Computed values

[r²SCAN] MgY2S3 (space group P-3m1), neutral vacant S site (next to 3 Mg and 3 Y), 24-atom host supercell: density of states within about 0.4 eV of the Fermi level = 0.263 states/eV per atom
[r²SCAN] VNi14Ga (space group P4/mmm), neutral H interstitial, 32-atom cell, from the pure elements (remark: doubtful): defect formation energy = 0.02 eV
[r²SCAN] YAgS2 (space group C2), (100) facet, film thickness 10.0 Å: mean distance to the nearest neighbour = 2.529 Å, distance between the film's outermost nuclei = 9.496 Å, shortest distance between two atoms = 2.418 Å
[r2SCAN+SOC] MgHg4Te5 (space group Cm), Hg-site In (site 3 of 4), 1 in every 12 substituted (remark: doubtful: it includes the strain energy of another functional's geometry): substitution energy = -0.08 eV
[MACE-MPA-0 (machine-learned potential)] Be3CuS4 (space group P-43m): transverse speed of sound in a polycrystal = 3.265 km/s, elastic Debye temperature = 436.2 K
[GGA-PBEsol] CaRhZn (space group Pnma), (010) facet, film thickness 8.7 Å: density of states within about 0.2 eV of the Fermi level = 0.391 states/eV per atom
[LDA] CdI2-type hafnium diselenide, atomically thin sheet, 2 monolayers: hole mass (harmonic mean over directions) = 0.158 m_e
[GGA-PBEsol] Ba4C4BrCl (space group C2) (remark: doubtful: the average over energy may be far from the value at the Fermi level itself, and can even change the other way): density of states within about 0.4 eV of the Fermi level = 0.357 states/eV per atom
[r2SCAN+D3(BJ)-ATM] Zr4Au4AlGa3 (space group P-43m): energy of formation = -0.65 eV per atom
[r²SCAN] K4HgP2 (space group R-3m), (11-20) facet, film thickness 11.2 Å: electron affinity = 1.81 eV
[r²SCAN] Y2CuGa, (110)-oriented film, approximately 7 Å thick, with In on the outermost Ga sites (remark: doubtful): density of states within about 0.2 eV of the Fermi level = 0.552 states/eV per atom
[GGA-PBEsol] CaSc4Zn5 (space group P4/mmm): energy of formation = -0.34 eV per atom
[MS-PBEl] PdNi7 (space group R-3m) (remark: doubtful: it includes the strain energy of another functional's geometry): energy of formation = 0.05 eV per atom
[SevenNet-0 (machine-learned potential)] Cr2Rh3Pt4 (space group C2/m) (remark: not the ground state): lowest optical phonon at the zone centre (negative if imaginary) = 47.66 cm⁻¹
[GGA-PBEsol] InGa3Al4SbAs7 (space group P1): mean electron mass = 0.05 electron masses
[HSE] BaAgSbSe3 (space group P21/m), (001) facet, film thickness 9.0 Å: electron affinity = 3.81 eV